Computed values

RPBE ΔSCF on r2SCAN+rVV10 geometries predicts that a C atom (in CHO2; bonded to 2 O, and to Rh of the surface) of reacted HCOOH (split into CHO2 (on Rh) and H (on Rh)) on bare Rh(111) slab (coverage 1.01 × 10¹⁴ cm⁻²) (remark: other products may be lower) has a C 1s binding energy (referenced to the Fermi level, calibrated to one measured line) of 286.72 eV. HSE06 hybrid DFT predicts that hexagonal Ni12Lu2As7 (P-6) (r2SCAN-relaxed structure) has a ⟨vF⟩ of 3.60 ×10⁵ m/s. PBEsol on HSE06 geometries predicts that V_{O} in alpha-quartz silicon(IV) oxide (P3_221) (charge +1, spin 1/2, about C1 symmetry, nucleus: O with 2 Si at 1.61 to 1.62 Å, 1.62 Å from the atom with the most spin, the 3rd highest in isotropic coupling's size of 3 such) (remark: this charge is never the stable one) has a ¹⁷O isotropic hyperfine coupling constant of -53.2 MHz, an A_dip(¹⁷O) (A∥ = A_iso + 2A_dip) of -12.5 MHz, a ¹⁷O quadrupole coupling constant of -4.90 MHz and a spin-up minus spin-down electron count in the atom's Voronoi cell of 0.079 electrons. ωB97M-V//r2SCAN+rVV10 gives the reaction Hf* + 4 Cl* + 4 HI(g) → Hf vacancy + HfI4(g) + 4 HCl(g) at a top Hf atom (originally bonded to 4 O and 3 Cl) on m-HfO2(-111) chlorinated to 9.2 Cl per nm² (1.31 nm² surface cell) (remark: r2SCAN+rVV10 missed its lab check on which materials etch; includes the strain of a crowded layer; may include a rearrangement of the surface) an overall reaction energy per removed atom of 2.38 eV. HSE06 (relaxed in HSE06) predicts that an O vacancy in amorphous In-Ga-Zn oxide (In:Ga:Zn = 10:1:1) (177-atom sample no. 7, Fermi level at the conduction band minimum, against ½O2) (remark: a learned potential made the glass; not checked against measurements; the highest saddle's energy is only estimated; corrected for the glass's own relaxation) has a sum of the lowest formation energy and the long-range migration barrier, charge +2 of 2.56 eV. r2SCAN meta-GGA gives an O atom (bonded to 3 In; 2.63 Å from the defect) at an O vacancy (charge 0; the missing O was bonded to 3 In and 1 Ga; nearest metals Ga at 1.5 Å, In at 1.8 Å, In at 2.3 Å, In at 2.8 Å and In at 3.8 Å) in amorphous InGaZnO_x (In/Ga/Zn molar ratio 4/1/1) (remark: not checked against measurements; a learned potential made the glass; with the core hole its sign may differ) an initial-state O 1s core-level binding energy shift relative to the O average in the defect-free film of -0.75 eV and an initial-state O 1s core-level shift (CLS) from the same atom's binding energy in the pristine structure of 0.14 eV. DD-r2SCAN predicts that F_{N} in α-gallium mononitride (total spin moment of 0 μB in the +2 charge state and 1 μB in the +1 charge state) (remark: one charge is never the lowest (negative U); from an extrapolated curve; such values missed their lab check) has an E_rel (q = +1, from the q = +2 geometry) of 1.02 eV. HSE06 hybrid DFT gives polar orthorhombic HfO2 doped with 25% Zr (cation-site basis), dopant-ordered by filling adjacent cation planes perpendicular to the Pca2_1 c axis in turn (zero external stress, Hf24Zr8O64 periodic cell, one domain, index 1 for the long axis and 3 for the polar axis, pointing along P relative to fluorite) (remark: not checked against measurements) an elastic constant C44 of 97 GPa, an elastic constant C55 of 90 GPa and an elastic constant C66 of 133 GPa. B3LYP-D4/C-PCM with no outer waters predicts that the triply charged cation [Ru(C3H4N2)(H2O)5]³⁺ in water (octahedral, doublet, ligand bound by 1 ring N, protonated at ring N; ligand, in any protonation state: pyrazole) has an O–H bond length of the H with the most positive partial charge of 0.975 angstrom, a zero point energy EZP of 534.7 kJ mol⁻¹ and a coordination number of the Ru center of 6. harmonic transition-state theory on RPBE//rev-vdW-DF2 predicts that the loss of one H atom from adsorbed HCHO to the Mo(110) surface, leaving HCO* and H* has a log10(kf/s⁻¹) at 200 °C of 9.8, a log10(kf/s⁻¹) at 300 °C of 10.4, a log10(kf/s⁻¹) at 400 °C of 10.8, a log10 kb (s⁻¹ per site, unit coverages) at 300 °C of 5.7 and a log10 of the reactive sticking coefficient at 300 °C of 0.0. LAK on r2SCAN geometries predicts that an O atom (bonded to 1 In, 1 Ga and 1 Zn; 3.39 Å from the defect) at an O vacancy (charge 0; the missing O was bonded to 1 In and 2 Zn; nearest metals Zn at 1.6 Å, In at 1.8 Å, Zn at 2.1 Å, Zn at 3.8 Å and In at 4.0 Å) in reduced-density amorphous InGaZnO4 (ρ = 5.24 g cm⁻³) (remark: such values missed their lab check; a learned potential made the glass) has a ¹⁷O quadrupole coupling constant (C_Q) of 4.53 MHz. r2SCAN meta-GGA gives N trapped at a vacancy of Al in tetragonal Al3Ru2 (I4/mmm) (energetically preferred Al site, 1 Al and 4 Ru in the coordination shell of N) a N vibrational energy ħω (lowest of three modes, frozen host lattice) of 54 meV, an intermediate ħω of the three localized N modes in a rigid host lattice of 61 meV and a ħω_max of the three N modes (fixed host) of 61 meV. r2SCAN+rVV10 predicts that (001)-oriented polar orthorhombic ZrO2 (space group Pca2_1) between short-circuited (110)-oriented vanadium electrodes (8 cation planes thick, bcc V strained to fit the film, abrupt single-domain model, polarization counted from cubic fluorite, at the interface that the polarization points away from) (remark: not checked against measurements) has a surface density of contacts between the film's O and the electrode's V of 22.5 per nm², a shortest O(film)–V(electrode) distance of 1.97 angstrom, a mean contact distance between the film's oxygen and the electrode's vanadium atoms of 2.07 angstrom, a surface density of contacts between the film's Zr and the electrode's V of 32.5 per nm², a shortest Zr(film)–V(electrode) distance of 2.75 angstrom and a mean contact distance between the film's zirconium and the electrode's vanadium atoms of 3.45 angstrom. optB88-vdW//rev-vdW-DF2 predicts that the reaction Ru(cod)(CO)3(g) + 19 H2O(g) → Ru(s) + 11 CO2(g) + 25 H2(g) (cod: 1,5-cyclooctadiene) (remark: this method missed its lab check, putting depositions too far uphill) has a ΔEel for the reaction of 7.05 eV, a ΔG_rxn (200 °C, each gas at 1 bar) of -5.66 eV, a ΔG_rxn (300 °C, each gas at 1 bar) of -7.39 eV and a ΔG_rxn (400 °C, each gas at 1 bar) of -9.17 eV. RPBE ΔSCF on r2SCAN+rVV10 geometries gives a Cl atom (in Cl3Ge; bonded to Ge, and to Ir of the surface; one of 2 alike) of reacted GeCl4 (split into Cl3Ge (on Ir) and Cl (on Ir)) on bare Ir(111) slab (coverage 0.98 × 10¹⁴ cm⁻²) (remark: its lab check passed, but had no case like this; other products may be lower) a Cl 2p3/2 binding energy (referenced to the Fermi level, calibrated to one measured line) of 198.59 eV. PBE0-D3(BJ)/SMD//B3LYP-D4 predicts that the aqueous reaction of H2SO4 with Si(OH)3–NH2 (a molecular model of silicon nitride) to cleave the Si–N linkage (microsolvated by 3 additional H2O, c(preassociated etchant) = 1 mol/L, associative path) (remark: this method missed its lab check; ωB97M-V's Si-N barriers are far below those from measured etch rates) has a Gibbs free energy barrier at 25 °C (largest rise from the reactants or any preceding minimum) of 29.8 kJ mol⁻¹ and a log10(k_Eyring/s⁻¹) per bond at 25 °C with 1 mol/L pre-associated etchant of 7.6. PBE0-D3(BJ) gives the gas-phase reaction MoO2(acac)2 → MoO2(CH3C(O)CHC(CH2)O) + Hacac (Hacac: acetylacetone (enol), acac: acetylacetonate) (remark: the same calculation in ωB97M-V missed its lab check on main-group barriers; the saddle lies below the separated products) an enthalpy barrier at 298 K for one step of 160.6 kJ mol⁻¹ and an entropy of activation at 298 K and 1 bar for a single step of -32 J/(mol K). r2SCAN meta-GGA gives a Zn atom (bonded to 3 O; to 4 O without the defect; 2.30 Å from the defect) at an O vacancy (charge 0; the missing O was bonded to 1 In, 1 Ga and 1 Zn; nearest metals Ga at 1.5 Å, In at 1.7 Å, Zn at 2.3 Å, In at 3.2 Å and Zn at 3.4 Å) in amorphous InGaZnO_x (In/Ga/Zn molar ratio 4/2/3) (remark: such values missed their lab check; a learned potential made the glass) a ⁶⁷Zn NMR quadrupolar coupling parameter C_Q of 48.4 MHz and an asymmetry ηQ of the quadrupole coupling tensor of 0.11. r2SCAN+rVV10 predicts that a free-standing (100) film of 6 cation layers cut from θ (C2/m) Al2O3 (indexed on a 11.8 × 2.9 × 5.6 Å cell, at +2% biaxial strain, bare) (remark: not checked against measurements) has an ECN of cation layer 1 from each surface, averaged over the two sides of 4.4, an ECN of cation layer 2 from each surface, averaged over the two sides of 4.9 and an ECN of cation layer 3 from each surface, averaged over the two sides of 4.9. PBE0-D3(BJ)/SMD//B3LYP-D4 predicts that the aqueous wet-etch step in which water breaks the Si-Cl bond of the post-halogen-etch silicon model cluster SiH2(SiH3)-Cl (microsolvated by 3 additional waters, in pure water, associative channel) (remark: this method missed its lab check; the change with temperature is unreliable; rough, as its top isn't a saddle) has a common logarithm of the transition-state theory (TST) rate per bond per second in pure water at 80 °C of 8.2 and a common logarithm of the transition-state theory (TST) rate per bond per second in pure water at 160 °C of 7.9. r2SCAN meta-GGA predicts that a V_{Si}-F_{i} pair in diamond cubic elemental silicon (Fd-3m) (lowest-energy configuration for each charge state) (remark: the spin is unsure) has a minimum principal component of the elastic dipole tensor, charge state -1, Fermi level at the valence band maximum (positive for expansion) of -3.6 eV, an intermediate principal value of the elastic dipole tensor (positive = expansive) for charge state -1, Fermi level at the VBM of -3.6 eV and a largest principal value of the elastic dipole tensor in charge state -1 with the Fermi level at the VBM (positive for lattice expansion) of 5.7 eV. ωB97M-V//ωB97X-D3(BJ) gives gaseous IrCp(C2Me2)(CO) (name: (2-butyne)(carbonyl)(cyclopentadienyl)iridium) (remark: not checked against measurements) an IE_v of 7.36 eV, an adiabatic ionisation energy of 6.78 eV, an AEA with rearrangement upon electron attachment of 0.12 eV and a VDE of the anion after isomerisation of 2.20 eV. vdW-DF2 predicts that C2H2 on NH-terminated TiN(111), with 1 ML NH in the next-layer N sites (associative (non-dissociative) adsorption at 1.08 nm⁻²) (remark: not checked against measurements; an idealized termination) has an adsorption energy, defined as E(adsorbate/surface) − E(surface) − E(free adsorbate) of 0.31 eV. HSE06 (partly with r2SCAN force constants) + T-matrix and Boltzmann transport gives Ta_{Al} in wurtzite aluminium nitride (P6_3mc) (charge state 0, 2 unpaired spins, defect concentration 1e20 cm⁻³, isotropic average) (remark: the same calculation in r2SCAN missed its lab check; leaves out scattering by the defect's spin or reorientation) a phononic thermal conductivity kph at 200 K of 130 W m⁻¹ K⁻¹, a phononic thermal conductivity kph at 400 K of 87.5 W m⁻¹ K⁻¹ and a phononic thermal conductivity kph at 600 K of 65.9 W m⁻¹ K⁻¹.